{"formula": "low-density non-crystalline InGaZnO4 (mass density 5.24 g/cm³)", "case": "O atom (bonded to 2 In and 2 Zn at 1.98 to 2.27 Å), undefected host, quenched structure no. 8", "xc": "r²SCAN with semicore states", "remark": "such values missed their lab check; a learned potential made the glass", "¹⁷O quadrupole coupling constant (C_Q) [MHz]": -1.74}
{"formula": "In–N bond cleavage in InCl2(H2O)-NH2 (a cluster model of InN) by HCl in aqueous solution", "case": "1 M pre-complexed etchant, +3 explicit H2O, new metal-ligand bond forms first", "xc": "r²SCAN-D4/SMD//B3LYP-D4", "remark": "this method missed its lab check; includes the metal's uptake of water; the metal may hold too few waters", "ΔG_RC relative to isolated reactants (T = 25 °C) [kJ/mol]": -56.4, "activation free energy from the separated reactants to the first transition state (In–Cl bond formation) at 25 °C [kJ/mol]": -28.5, "Gibbs free energy change from the separated reactants to the bond-intact intermediate bearing a new non-water ligand on the metal center at 25 °C [kJ/mol]": -60.7, "Gibbs free energy of TS2 (In–N bond cleavage) relative to the separated reactants at 25 °C [kJ/mol]": -12.0, "Gibbs free energy of the product complex relative to the separated reactants at 25 °C [kJ/mol]": -47.3}
{"formula": "gas-phase reaction CuCl(PMe3) → CuCl + PMe3", "xc": "a collision-limit estimate on CCSD(T)//PBE0-D3(BJ)", "remark": "not checked against measurements", "log10 of an upper bound on the high-pressure rate constant in s⁻¹ at 200 °C": -8.1, "log10 of an upper bound on the high-pressure rate constant in s⁻¹ at 300 °C": -3.6, "log10 of an upper bound on the high-pressure rate constant in s⁻¹ at 400 °C": -0.5}
{"formula": "initial complex formed between InF3 and SiCl2 in the gas phase en route to the insertion product In(SiCl2F)F2", "case": "S = 0", "xc": "ωB97M-V//ωB97X-D3(BJ)", "remark": "not checked against measurements", "enthalpy at 298 K with respect to the infinitely separated reactants [kJ/mol]": -162.4}
{"formula": "bare Mo(110) slab", "case": "reaction SiMe3(NEt2) → C7H18NSi* + H* (by C-H scission; SiMe3(NEt2) = (diethylamino)trimethylsilane), slab cell with a surface area of 1.12 nm²", "xc": "optB88-vdW//r²SCAN+rVV10", "remark": "r2SCAN+rVV10 missed its lab check on barriers", "activation energy from the adsorbed state [eV]": 0.47, "ΔE‡ relative to the separated reactants [eV]": -0.56}
{"formula": "gas-phase reaction In(acnac) → In + acnac", "case": "acnac: 4-methylamino-3-penten-2-onato", "xc": "CCSD(T)//PBE0-D3(BJ)", "remark": "not checked against measurements; spin-orbit coupling is treated only roughly", "BDE_298 [kJ/mol]": 345.5}
{"formula": "one Ru atom on free-standing monolayer 1H-MoS2 with two neighbouring S vacancies in the upper face", "xc": "r²SCAN+rVV10", "remark": "not checked against measurements; from below, a trap on the path costs more to leave", "E_a for penetration of the sheet from above, from the landing site [eV]": 3.05, "permeation barrier through the sheet from the lower side, relative to the adsorption site where the atom lands [eV]": 1.00}
{"formula": "wurtzite AlN co-doped with Ga (16.7% of cation sites) and Lu (16.7% of cation sites)", "case": "cell and ions relaxed to zero stress, single Al32Ga8Lu8N48 SQS cell", "xc": "LDA", "piezoelectrically stiffened longitudinal sound velocity along the c axis [km s⁻¹]": 7.69}
{"formula": "bare monoclinic HfO2(-111)", "case": "surface Hf atom (bonded to 6 O, and to O of the adsorbate; 1.4 Å below the adsorbate-free surface's top heavy atom) beside intact adsorbed MoO2Cl2, coverage 0.76 per nm²", "xc": "r²SCAN+rVV10", "smallest bonded Hf–O distance [angstrom]": 2.11, "d_max(Hf–O) [angstrom]": 2.19, "length of the Hf-O bond to the adsorbed species [angstrom]": 2.13}
{"formula": "wurtzite AlN", "case": "As dopant on a N site (AsN), charge +2, spin 1, about Cs symmetry, nucleus: N with 4 Al at 1.85 to 1.90 Å, 3.02 Å from the atom with the most spin", "xc": "DD-PBE0 on HSE06 geometries", "¹⁴N Fermi contact hyperfine constant [MHz]": 3.57, "b(¹⁴N) in A∥ = a + 2b [MHz]": 1.99, "e²Qq/h (¹⁴N) [MHz]": 0.26, "spin-up minus spin-down electron count in the atom's Voronoi cell [electrons]": 0.072}
{"formula": "intermediate in the aqueous cleavage of the Si-O bond of Si(OH)2-O in the ring Si(OH)2O(SiH2O)2 (a cluster model of strained SiO2) by HF", "case": "3 further explicit waters, etchant at 1 mol/L, associative path; at this point: adduct", "xc": "B3LYP-D4/C-PCM", "Si(central)–O(leaving) bond length [angstrom]": 1.794, "d(Si–F) of the new bond [angstrom]": 1.733, "∠(new ligand–central atom–leaving group) [°]": 176}
{"formula": "CH3C(CH)OH* → CH2C(CH)OH* + H* on Rh(111)", "xc": "harmonic transition-state theory on RPBE//rev-vdW-DF2", "log10(k_1/s⁻¹), forward step, T = 200 °C": 7.7, "log10(k_1/s⁻¹), forward step, T = 300 °C": 8.6, "log10(k_1/s⁻¹), forward step, T = 400 °C": 9.2, "log10 of the reverse rate constant in s⁻¹ at 300 °C, per site at unit coverages": 6.7}
{"formula": "the aqueous cleavage of the Nb-O bond of NbO(OH)2-ONbO(OH)2 (a cluster model of Nb2O5) by HF with H3O⁺", "case": "3 further explicit waters, etchant at 1 mol/L, its parts already together, a path on which the metal first binds the new group", "xc": "LC-ωPBE-D3(BJ)/SMD//B3LYP-D4", "remark": "this method missed its lab check; the change with temperature is unreliable; the metal has fewer neighbors than in many solids, so may react far more easily than its film; the metal may hold too few waters; ωB97M-V's barriers on metals are below measured ones; forms with a further bridge, which can be much lower, were left out", "log10 k (Eyring, per bond, k in s⁻¹, 80 °C, 1 M preassociated etchant)": 8.3}
{"formula": "a-Si3N4 with 4.3 NH2/nm² and 4.3 NH/nm²", "case": "C atom (in C2H6In; bonded to 3 H and In; one of 2 alike) of reacted InMe3 (split into C2H6In (on N) and CH3 (on Si)), θ = 0.86 nm⁻²", "xc": "r²SCAN ΔSCF on r²SCAN+rVV10 geometries", "remark": "not checked against measurements; one small patch, and a learned potential made the glass; the surface is metastable, as it has a lower form; other products may be lower", "C 1s core-electron binding energy shift (ΔCEBE) from C attached to 3 H and one In in gaseous Me3In [eV]": -1.33, "initial-state part of the C 1s shift (relative to C bonded to 3 H and In in gaseous InMe3) [eV]": -0.23, "final-state (screening) part of the C 1s shift (relative to C bonded to 3 H and In in gaseous InMe3) [eV]": -1.10}
{"formula": "polar orthorhombic (Pca21) ZrO2 with Si on 6.25% of the cation sites", "case": "(001) film at -2% biaxial strain, one quasi-random Zr30Si2O64 cell, single domain, axis 1 the long one and 3 along the polarization as counted from fluorite", "xc": "r2SCAN", "remark": "not checked against measurements", "piezoelectric coefficient e31 [C/m²]": -1.15, "piezoelectric coefficient e32 [C/m²]": -1.75, "piezoelectric coefficient e15 [C/m²]": -0.19, "piezoelectric coefficient e24 [C/m²]": 1.01}
{"formula": "amorphous SiO2 (densified)", "case": "reaction Si-O + H2O → Si-OH + H-O of one molecule with one Si-O bond, for one representative 1.63 Å Si–O bond, attacked Si coordinated by 4 O, leaving O by 2 Si, Si–O–Si angle 131°", "xc": "r²SCAN+rVV10", "remark": "this method missed its lab check on reaction energies; the glass is a bond-switching model; the attacked bond doesn't fully break", "ΔG of reaction at 25 °C, 1 bar per gas [eV]": 1.28, "ΔG of reaction at 400 °C, 1 bar per gas [eV]": 1.93, "ΔG of reaction at 900 °C, 1 bar per gas [eV]": 2.76}